formula  symmetry  case  theory  remark  result  observed
trigonal SnSi2CGe2  P3m1  P incorporated on the C sublattice, substitution level 1/4  DFT (r2SCAN)  -  cell parameter a 3.867 Å; lattice constant c 9.389 Å; mean nearest-neighbor distance d_NN of the dopant site 2.259 Å; lattice volume change on a per-atom basis 4.119 %  -
orthorhombic Fe8Co4NiPd3  Pmm2  -  PET-OMat-S (machine-learned potential)  -  θ_D^el 270.0 K  -
hexagonal Hf5Sb4  P63/mcm  Ta incorporated on the Hf sublattice (14-fold site), substitution level 1/20  DFT-PBE  -  cell parameter a 8.769 Å; lattice constant c 5.890 Å; avg. dopant–NN distance (14 neighbors) 3.214 Å; lattice volume change on a per-atom basis -0.427 %  -
zinc-blende CdSe  F-43m  -  hybrid DFT (HSE06)  -  calculated E_g (direct) 1.451 eV  band gap = 1.7 eV (zincblende, 300 K)
FeBi2Se4  R-3m  -  DFT (LDA)  -  net magnetization 0.57 Bohr magnetons per atom  -
orthorhombic Lu2FeNi3B4C2  C222  -  DFT-PBE  -  DOS within ~0.4 eV of E_F 0.257 states/eV per atom  -
monoclinic MgPt2Al(0 0 1) surface  P21  t_film = 14.9 Å  DFT (r2SCAN)  -  surface energy 1.25 J/m2  -
rhombohedral ordered Mg0.5Zn0.5O(11-20) surface  R-3m  t_film = 9.1 Å  PBE0@PBE  -  E_vac − E_CBM 3.17 eV  -
paraguanajuatite (Bi2Se3)  -  -  PBE+D3(BJ)  -  calculated band gap 0.16 eV  band gap = 0.27 eV (tetradymite, 298 K)
trigonal InGaAlAs3  P3m1  Si incorporated on the Al sublattice, dopant: Si, 25%  DFT (r2SCAN)  doubtful: the moment doesn't fit the electron count, so bands are partly filled on this k-mesh  net spin magnetic moment per cell 0.539 μB; max. atomic spin moment m_s 0.077 μB  -
cubic NaAgO(1 1 0) surface  F-43m  t_film = 4.0 Å  SevenNet-l3i5 (machine-learned potential)  -  surface energy 0.40 J/m2  -
cubic CdGeFe4O8  F-43m  -  MACE-MPA-0 (machine-learned potential)  -  max. Γ phonon freq. (computed cell) 644.4 cm⁻¹  -
layered hexagonal AlN(11-20) surface  -  t_film = 8.3 Å  r2SCAN+D3(BJ)  -  calculated band gap 2.60 eV  bulk AlN (wurtzite, P63mc): band gap = 5.9 eV (300 K)
TiO2(B)  -  (1 0 0) face, t_film = 11.6 Å  DFT (LDA)  -  surface energy 0.96 J/m2  TiO2 (rutile, P42/mnm): mean surface energy = 2.2 J/m² (anhydrous surface)
wurtzite ZnSe  P63mc  (10-10) surface, 13.8 Å film  DFT (LDA)  -  ionization potential (IP) 5.64 eV  ZnSe (F-43m): ionisation energy = 6.82 eV (vacuum-cleaved surface)
γ-P3N5  Imm2  (100) surface, 5.2 Å film  DFT (r2SCAN)  -  surface energy 1.92 J/m2  -